Calculated properties

compound & symmetry & system & theory & remark & result \\
\hline
IGZO & P2/m, #10 & Al_{Zn}-Li_{Zn} complex, Ga and Zn ordered in rows, charge +1, spin 1/2, about C1 symmetry, nucleus: Ga with 4 O at 1.84 to 1.89 Å, 2.63 Å from the atom with the most spin & HSE06 & the isotropic part lacks core polarization & isotropic hyperfine parameter a(⁶⁹Ga) -42.0 MHz; Ga-69 dipolar hyperfine constant A_dip (A∥ = A_iso + 2A_dip) -0.65 MHz \\
monoclinic HfO2 & P21/c & N on O's site next to N on O's site, on the O site with 3 Hf neighbours at a mean 2.08 Å and the O site with 3 Hf neighbours at a mean 2.08 Å, net spin 1 μB at charge +1 and 0 μB at charge 0 & DD-r2SCAN & it has rearranged away from the named sites; one charge is never the lowest (negative U) & E(+1/0) - E_VBM 3.46 eV; donor ionization energy (+1/0) 3.12 eV \\
copper & Fm-3m, #225 & ordered alloy with S substituting for 1 of 16 Cu atoms, neutral Cu15S cell with Im-3m symmetry, [110] tension, lateral contraction and shears free to relax & r²SCAN & - & ΔV/V_0 at 10% tensile strain 1.4 % \\
abstraction reaction SiH2I2 + Br → SiHI2 + HBr in the gas phase & - & - & CCSD(T)//ωB97X-D3(BJ) & - & 298 K reaction enthalpy 0.4 kJ mol⁻¹ \\
1L Ga2Se2Te (α-In2Se3 prototype, bottom→top Se-Ga-Se-Ga-Te) & - & relaxed starting from the polar arrangement, bottom metal 4-fold, top metal 6-fold coordinated & r2SCAN+rVV10 & not checked against measurements; another form is lower than the polar one & calculated E_gap 0.29 eV \\
tantalum nitride & P-62m, #189 & Ir_{Ta}, most favorable crystallographically distinct site & PBEsol on r2SCAN geometries & not checked against measurements; may not be converged with the cell's size & defect formation energy of dissolved Ir, chemical potentials fixed by bulk Ir and bulk Ta 3.91 eV \\
wurtzite gallium nitride & P63mc, #186 & Fe_{Ga}-Li_{Ga} complex, ground-state structure at each charge state q & HSE06 & not checked against measurements & min eig(P_ij), elastic dipole tensor, q = -1, E_F − E_VBM = 0 (positive for expansion) 0.9 eV; intermediate principal value of the elastic dipole tensor (positive = expansive) for charge state -1, Fermi level at the VBM 2.9 eV; largest eigenvalue of the defect force-dipole tensor at charge -1, with the Fermi level at the valence band edge (positive when the defect expands the lattice) 3.6 eV \\
SiCN etching by aqueous OH⁻ plus N(CH3)4⁺ (cluster Si(CH3)(NH2)2-NHSiH3, Si-N bond broken) & - & associative reaction path, 1 M etchant as a preformed complex, 3 added explicit waters & LC-ωPBE-D3(BJ)/SMD//B3LYP-D4 & this method missed its lab check; the change with temperature is unreliable; ωB97M-V's Si-N barriers are far below those from measured etch rates & common logarithm of the transition-state theory (TST) rate per bond per second with 1 molar pre-associated etchant at 80 °C 0.2 \\
Co(0001) slab with an adatom & - & reaction Co* + 2 Hhfac(g) → Co(hfac)2(g) + H2(g) at the added Co atom (originally bonded to 3 Co), 1.31 nm² surface cell & r2SCAN+rVV10 & not checked against measurements; another spin state is close in energy & overall reaction energy per atom removed -0.79 eV \\
gaseous methanesulfonic acid (MeSO3H) & - & O atom (bonded to H and S), single molecule in vacuum & CCSD(T) with a fixed core hole on r2SCAN+rVV10 geometries & - & shift in O 1s core ionisation energy relative to oxygen attached to 2 H in H2O gas 0.54 eV \\
bare monoclinic ZrO2(-111) & - & intact adsorbed PH3, coverage 0.75 per nm² & r2SCAN on r2SCAN+rVV10 geometries & - & adsorbate-induced VL shift vs. the surface before adsorption -0.45 eV \\
trinickel silicide & Pm-3m, #221 & bound I–vacancy pair, with the vacancy on the Si site,, I neighboring 12 Ni, incl. Si vacancy formation, μ_I from HI with H2 as product, μ_Si from pure Si & r2SCAN+rVV10 on rescaled r2SCAN geometries & not checked against measurements & energy of solution ΔE_sol (ZPE not included) 4.51 eV; E_sol incl. r2SCAN ZPE 4.54 eV \\
V_Si close to the interface between nitrided SiO2 and the polar faces of 4H-SiC & - & 6.4 Å into the 4H-SiC from interface 2, the C face, (000-1), of 4H-SiC against nitrided SiO2, at a site bonded to 4 C & HSE06 & one site in one model; the defect moves or rebonds away from this site & net spin moment, q = 0 2 μB; shortest C···C separation across the vacancy, charge state 0 1.56 angstrom; largest atomic Hirshfeld spin population, on C, charge state 0 0.48 μB \\
reaction SiF3-OSn(OH)3 + H2O (aqueous Si–O cleavage, Sn silicate cluster model) & - & associative mechanism, in pure water, 3 extra water molecules treated explicitly & r2SCAN-D4/SMD//B3LYP-D4 & this method missed its lab check; includes the metal's uptake of water; the metal may hold too few waters; forms with a further bridge, which can be much lower, were left out & Gibbs free energy of the reactant complex relative to the separated reactants at 25 °C -58.5 kJ mol⁻¹; Gibbs free energy of the first transition state (Si-O bond formation) relative to the separated reactants at 25 °C -27.7 kJ mol⁻¹; ΔG for forming the first intermediate, an adduct, from the separate reactants at 25 °C -35.7 kJ mol⁻¹; G(INT2, adduct) − G(separated reactants) at 25 °C -50.1 kJ mol⁻¹; G_rel of the 3rd TS (2 H transfers, T = 25 °C, separated reactants as reference) -25.1 kJ mol⁻¹; Gibbs energy of the third reaction intermediate (adduct) minus the summed Gibbs energies of the individual reactants at 25 °C -41.1 kJ mol⁻¹ \\
isolated W_ad on Ru(0001) with a 1/4 ML O adlayer & - & - & r2SCAN+rVV10 & this method missed its lab check on metal adatoms; the slab's magnetism may be an artefact; the added element's arrangement is assumed; one such structure, met by chance & adsorption energy from the isolated gas-phase atom, surface-incorporated or rearranged configuration -8.039 eV \\
HZO & Pc, #7 & Ga_{Hf}-V_{O} complex, polar orthorhombic phase, Hf and Zr in alternate (001) planes, charge -2, spin 1/2, on the O site with 2 Hf and 1 Zr at a mean 2.11 Å, about C1 symmetry, nucleus: Zr with 7 O at 2.05 to 2.30 Å, with the most spin & HSE06 & hardly checked against measurements for such a metal; much of the isotropic part may be the PAW potential's error; the isotropic part is numerically unsure by about 3 MHz; the orbital term is left out, and may be large; the isotropic part lacks core polarization & A(⁹¹Zr) principal value (smallest in magnitude) 7.15 MHz; A(⁹¹Zr) principal value (middle in magnitude) 43.7 MHz; A(⁹¹Zr) principal value (largest in magnitude) 46.2 MHz \\